[r²SCAN+SOC] orthorhombic CaCu2C2 [#70]: average DOS within approximately ±0.2 eV of the Fermi level = 0.489 states/eV per atom
[AM05] NiAs-type IrSn: average DOS within approximately ±0.4 eV of the Fermi level = 0.456 states/eV per atom
[r2SCAN] rhombohedral Ga4NP2Sb [#160]: ρ_calc = 4.970 g/cm^3, mean nearest-neighbour (NN) spacing = 2.248 Å, unit-cell edge length a = 3.811 Å, cell parameter along the c axis = 37.97 Å, average Sb-site bond length (4 nearest neighbors) = 2.572 Å
[HSE06] cubic Ir3Co [#221] (remark: doubtful: a missing or small moment may come from starting with too little spin, or none): average DOS within approximately ±0.2 eV of the Fermi level = 0.939 states/eV per atom, average electron speed at the Fermi level = 4.747 10⁵ m/s